{"compound": "a C dangling bond (backed by three Si) near the interface of SiO2 on the polar faces of 4H-SiC", "system": "0.8 Å into the 4H-SiC from interface 2, the C face, (000-1), of 4H-SiC against SiO2, total charge +1, reaction: among the atoms of C-H + H on an anion, a step that breaks C-H and C-H and forms H-H", "method": "HSE06", "remark": "one path at one site in one model; a more direct path may be much lower; a higher saddle may be missing; this method missed its lab check", "energy of the transition state relative to the neutral dangling bond alone, H2 in the gas and a hole at the valence edge of 4H-SiC [eV]": 1.11}